Simulation summary

With ωB97X-D3(BJ), we obtain for gaseous LaI2⁺ (singlet, cation of: lanthanum diiodide) a zero-point energy of 0.033 eV.

Calculations on the reaction MoO(NH)* → MoON* + H* on Mo/N-terminated β-Mo2N(001) with harmonic transition-state theory on optB88-vdW//rev-vdW-DF2 (remark: the same calculation in rev-vdW-DF2 missed its lab check on barriers) yield a base-10 logarithm of the forward reaction rate constant in s⁻¹ at 200 °C of -2.8, a base-10 logarithm of the forward reaction rate constant in s⁻¹ at 300 °C of 0.0, a base-10 logarithm of the forward reaction rate constant in s⁻¹ at 400 °C of 2.0 and a log10 of the reverse rate constant in s⁻¹ at 300 °C, per site at unit coverages of 3.8.

Experiment gives Al2O3 (sapphire, R-3c) a defect level above the valence band of 0.7 eV (single crystal, for Mg, 220 to 300 K, acceptor, thermal energy to free trapped hole, compensated crystals after UV excitation, thermal recombination kinetics). With DD-r2SCAN, we obtain for Mg<sub>Al</sub> in alpha-Al<sub>2</sub>O<sub>3</sub> (most favourable atomic arrangement for each defect charge) (remark: not checked against measurements) a (-/0) level relative to the valence band maximum of 1.69 eV, a shift per unit pressure of the (0/-1) defect level measured from the valence band edge, E<sub>T</sub> − E<sub>V</sub> of -6 meV/GPa and a shift per unit pressure of the (0/-1) trap depth measured from the conduction band edge, E<sub>C</sub> − E<sub>T</sub> of 56 meV/GPa.

With ωB97X-D3(BJ), we obtain for the transition state of the gas-phase ligand exchange IrF6 + SiH2Cl2 → IrClF5 + SiH2ClF (quartet path, step 2 of 2) an Ir–F distance (bond broken in the reaction) of 2.58 Å, a bond order (Mayer) of the Ir–F bond broken on going from reactants to products of 0.09, a Si–Cl distance (bond broken in the reaction) of 4.48 Å, a bond order (Mayer) of the Si–Cl bond broken on going from reactants to products of 0.00, an Ir-Cl bond distance (bond that forms during the reaction) of 2.97 Å and an iridium-chlorine bond order from Mayer analysis for the bond that the reaction forms of 0.21.

Calculations on a-In-Ga-Zn-O (In:Ga:Zn = 2:1:2) containing an H_i defect (sample #1, 161 atoms) with HSE06 (relaxed in HSE06) (remark: a learned potential made the glass; the activation energy is too high, to judge by measurements) yield a migration energy for long-range transport measured from the global-minimum site, charge state +1 of 1.23 eV.

Calculations on the reaction [C6H5N]H* + TiCl4 → [C6H5N]TiCl3* + HCl at a full inhibitor layer of aniline (bound by aniline → C6H6N* + ½ H2; 4.5 per nm²), less one molecule per cell, on clean TiN (100) facet (1.78 nm² supercell) with optB88-vdW//r2SCAN+rVV10 (remark: not checked against measurements; a lower path may exist; the top may be a constrained point on the way into the layer) yield a transition-state energy relative to the separated reactants of -0.26 eV.

With GGA-PBEsol, we obtain for w-AlN:In with In at 8.33% of cation sites ((0001) film, in-plane biaxial strain 0%, a single quasi-random Al<sub>44</sub>In<sub>4</sub>N<sub>48</sub> configuration) (remark: the same calculation in r2SCAN+rVV10 missed its lab check) an ion-clamped dielectric constant perpendicular to c of 4.76 and an ion-clamped dielectric constant parallel to c of 4.99.

Calculations on tetrakis(dimethylamido)hafnium adsorbed on a full inhibitor layer of aniline (bound by aniline → C6H6N* + ½ H2; 2.0 per nm²) on bare W(110) slab (1.48 nm² supercell) with optB88-vdW//r2SCAN+rVV10 (remark: not checked against measurements; its electronic state is in doubt) yield a molecular adsorption energy (negative if bound) of -1.12 eV.

Calculations on the reaction PH2C(CH3)3(g) → PHC(CH3)3* + H* (dissociative adsorption) at the two atoms of one dimer (bare As and bare As) on GaAs (001) (clean, c(4x4) beta reconstruction) (dimer located midway along its block, lateral cell area 1.28 nm²) with RPBE//r2SCAN+rVV10 (remark: r2SCAN+rVV10 missed its lab check on barriers; other bonds change too) yield a ΔE‡_rev of 0.45 eV.

Calculations on an O atom (bonded to 2 In and 1 Ga; to 3 In and 1 Ga without the defect; 3.61 Å from the defect) at interstitial H (charge +1; as a hydroxyl; nearest metals In at 2.6 Å, Zn at 2.6 Å, In at 2.7 Å, In at 2.8 Å and Ga at 3.2 Å) in amorphous multicomponent oxide with In, Ga and Zn cations in a mole ratio of 4:1:1 with r²SCAN (remark: such values missed their lab check; a learned potential made the glass) yield a ¹⁷O quadrupolar coupling constant C_Q of -3.29 MHz and a η<sub>Q</sub> of 0.82.

With LAK + defect scattering theory, we obtain for interstitial Si in TaSi2 [P6222] (remark: not checked against measurements) a Δρ<sub>0</sub>,avg/c in the dilute limit of 49.2 μΩ cm per at.%.

With transition-state theory on HSE06-D3(BJ)//r2SCAN+rVV10, we obtain for the reaction O-H* + MoCl5 → O-MoCl4* + HCl at a full inhibitor layer of (dimethylamino)trimethylsilane (bound by SiMe3(NMe2) + H* → SiC3H9* + C2H7N; 3.0 per nm²), less one molecule per cell, on monoclinic ZrO<sub>2</sub>(-111), hydroxylated (4.5 bridging OH per nm²) (in-plane cell area 1.33 nm², pressure of the gas 10 Pa) (remark: not checked against measurements; from a constrained structure, not a true saddle; with estimated vibrations) an E<sub>a</sub>(from adsorbed state, 400 °C) in the Arrhenius rate law of 0.40 eV, a decadic logarithm of the rate coefficient in s⁻¹ for reaction out of the adsorbed state at 400 °C of 10.6, a base-10 logarithm of the reverse rate coefficient in s⁻¹ at 400 °C of 9.4 and a log10 of the reactive uptake coefficient at 400 °C of 0.0.

With r²SCAN, we obtain for an O atom (bonded to 2 In and 2 Zn; 3.26 Å from the defect) at an O vacancy holding one H (charge -1; as H on metal; the missing O was bonded to 3 In and 1 Zn; nearest metals Zn at 1.5 Å, Zn at 1.7 Å, Zn at 1.8 Å, Zn at 2.4 Å and Zn at 3.2 Å) in amorphous InGaZnO4 (remark: such values missed their lab check; a learned potential made the glass; metals trap two of the electrons, and in HSE06 such forms are almost never as stable as charge +1; includes a lasting rearrangement of the glass) a ¹⁷O quadrupolar coupling constant C_Q of -3.10 MHz and a η<sub>Q</sub> of 0.76.

Calculations on the reaction C5H7O2* + H2O → Hacac + OH* at a full inhibitor layer of acetylacetone (enol) (bound by Hacac + OH* → C5H7O2* + H2O; 2.8 per nm²) on wurtzite-structure (B4) CoO(0001) with 5.7 bridging OH per nm², standing in for the native oxide of cobalt (1.40 nm² supercell) with rev-vdW-DF2//r2SCAN+rVV10 (remark: r2SCAN+rVV10 missed its lab check on layers' densities and losses; a higher saddle may lie on the way; a lower path may exist; includes a rearrangement of the surface; the saddle may be that of another motion; this method nearly closes the oxide's gap) yield a reaction barrier from the adsorbed state of 1.58 eV.

With r2SCAN+rVV10, we obtain for the reaction BuSH → SBu* + H* (by S-H scission, opening one of the surface's Si-O bonds; BuSH = butanethiol) on α-cristobalite SiO2(101) with 4.9 Cl per nm² (1.63 nm² cell) a Bader partial charge on the reacting O atom in the transition-state structure of -1.52 e, a Bader partial charge on the reacting Si atom in the transition-state structure of 3.11 e, a Bader partial charge on the reacting S atom in the transition-state structure of -0.67 e and a Bader partial charge on the reacting H atom in the transition-state structure of 0.59 e.

Calculations on an isolated pair of neutral K and Xe atoms (lowest electronic state found, relative to the separate atoms) with scalar-relativistic Hartree-Fock (remark: not checked against measurements) yield an interaction energy ΔE<sub>int</sub> at 2 Å of 10.17 eV, an interaction energy ΔE<sub>int</sub> at 2.2 Å of 5.700 eV, an interaction energy ΔE<sub>int</sub> at 2.4 Å of 3.183 eV, an interaction energy ΔE<sub>int</sub> at 2.6 Å of 1.786 eV, an interaction energy ΔE<sub>int</sub> at 2.8 Å of 1.021 eV and an interaction energy ΔE<sub>int</sub> at 3 Å of 0.606 eV.